Compound, Space group, System, Functional, Mean NN distance [angstrom], Distance between the top and bottom atomic planes of the slab [angstrom], Separation of the closest pair of atoms [angstrom]
orthorhombic ordered In₀.₄Ga₀.₂Al₀.₄Sb(100) slab, "Imm2, No. 44", 9.1 Å thin film, DFT-PBE, 2.721, 7.609, 2.674